DFT results

beta-Sn (I4₁/amd, tetragonal) was studied in r2SCAN, where its (s11 + s12) at T = 0 K equals 10.3 1/TPa, its elastic compliance S13 at 0 K equals -4.20 1/TPa and its elastic compliance S33 at 0 K equals 15.1 1/TPa.

Within HSE06 with spin–orbit coupling, holes in InSeF (C2/m) is found to have a S (600 K, doping 1e+18 cm⁻³) of 656 μV/K, a S (600 K, doping 1e+19 cm⁻³) of 458 μV/K, a S (600 K, doping 1e+20 cm⁻³) of 264 μV/K and a S (600 K, doping 1e+21 cm⁻³) of 85 μV/K.

Within r2SCAN, rhenium aluminum germanide (ReAlGe) (I4mm, tetragonal) (calculated at 600 K) is found to have a size of cubic forces relative to harmonic forces in per cent for classical thermal motion of 16, a four-phonon scattering as a percentage of all scattering of heat-carrying phonons of 9 and a tunnelling contribution as a percentage of thermal conductivity of 1.

Ba₄InSbO₈ (Cmmm, orthorhombic) (calculated at 300 K) was studied in r2SCAN, where its frequency at 50% cumulative lattice thermal conductivity equals 52 cm⁻¹ and its frequency at 90% cumulative lattice thermal conductivity equals 199 cm⁻¹.

SeS (P2₁2₁2₁, orthorhombic) was studied in r2SCAN+rVV10 (remark: without LO-TO splitting), where its top zone-centre optical mode equals 393 cm⁻¹.

Within r2SCAN, chi-WCo₃ is found to have an rms vibrational amplitude of tungsten in the c direction at 298 K of 0.053 Å, an rms displacement of W perpendicular to c at 298 K of 0.053 Å, an rms vibrational amplitude of cobalt in the c direction at 298 K of 0.057 Å and an rms displacement of Co perpendicular to c at 298 K of 0.057 Å.

Within HSE06 with spin–orbit coupling, valence-band holes in barium titanium vanadium oxide (BaTiV₂O₈) (P-3m1, trigonal) is found to have a S (900 K, doping 1e+18 cm⁻³) of 753 μV/K, a S (900 K, doping 1e+19 cm⁻³) of 554 μV/K, a S (900 K, doping 1e+20 cm⁻³) of 357 μV/K and a S (900 K, doping 1e+21 cm⁻³) of 175 μV/K.

WRu3 (Pmmn) was studied in r2SCAN, where its first moment of the normalized tungsten partial phonon density of states equals 127 cm⁻¹ and its first moment of the normalized ruthenium partial phonon density of states equals 186 cm⁻¹.

Within HSE06 with spin–orbit coupling, holes in BaGa2B2O7 (Cmcm) is found to have a highest power factor normalised by the relaxation time at 300 K of 13 ×10¹⁰ W/(m K² s), a highest power factor normalised by the relaxation time at 600 K of 17 ×10¹⁰ W/(m K² s) and a highest power factor normalised by the relaxation time at 900 K of 18 ×10¹⁰ W/(m K² s).

Within r2SCAN+U and HSE06, indium chromium molybdenum oxide (InCrMo₂O₈) (P-3m1, trigonal) (remark: has imaginary modes) is found to have a high-frequency dielectric constant ε∞ of 3.80, a lattice contribution to the permittivity ε_latt of 13.0, a real part of the refractive index of 1.95, an optical anisotropy Δn of 0.131, a normal-incidence reflectance below the band gap of 0.104 and an αe of 23.1 Å³ per formula unit.

the Sr-Au compound SrAu₂ (Imma, orthorhombic) was studied in PBEsol with spin–orbit coupling, where its unscreened plasma frequency equals 4.5 eV, its r.m.s. band velocity at the Fermi level equals 0.76 ×10⁶ m/s, its electronic density of states N(EF) for both spin directions equals 0.32 per eV per atom, its electron–phonon coupling constant λ equals 0.24, its transport electron-phonon coupling constant equals 0.24 and its median phonon energy weighted by α_tr²F(ω)/ω equals 6.8 meV.

Within r2SCAN, the Ca-Cu-Zn compound Ca₃Cu₄Zn₄ (I-43m, cubic) is found to have an electrical resistivity at 300 K of 24.0 μΩ cm.